DFT results

crystal & symmetry & case & method & remark & result \\
\hline
C₆H₁₀N₂O₄ & Ibam & at 4.5 GPa & CHGNet 0.3.0+D3(BJ) (machine-learned potential) & without LO-TO splitting & ω_max(Γ) 3094 cm-1 \\
SnPbCd2Br4I4 & P-1 & +2.25% biaxial strain in the (100) plane & B3LYP & - & calculated band gap 3.22 eV \\
Zr₂MoSi₂ & P4/mbm & +1.8% shear strain between [110] and [001] & DFT (r2SCAN) & - & density of states within about 0.2 eV of the Fermi energy 0.340 states/eV per atom; strain energy per atom 2.400 meV atom⁻¹; σ_shear 2.486 GPa \\
Ag₆ZnGa & P6̄m2 & at 3 GPa & DFT (r2SCAN) & - & lattice constant a 5.684 Å; c lattice constant 4.643 Å; calculated density 9.999 g/cm3; avg. NN distance r_NN 2.818 Å; minimum first-shell distance around Zn 2.832 Å; distance from Zn to its farthest first-shell neighbor 2.842 Å \\
Ga₃Al₃P₄N₂ & P3m1 & -1.2% biaxial strain in the (11-20) plane & r2SCAN+D4 & - & strain energy per atom 3.683 meV atom⁻¹; mean in-plane stress σ_∥ (positive = tensile) -2.984 GPa \\
InAg₂Sb & P2₁/m & - & SG4 & - & density of states within about 0.2 eV of the Fermi energy 0.361 states/eV per atom \\
CoFe₂Si & Fm3̄m & - & DFT (r2SCAN) & - & calculated band gap 0.00 eV \\
FeSc2Si2 & Immm & - & TM & - & density of states within about 0.2 eV of the Fermi energy 0.623 states/eV per atom \\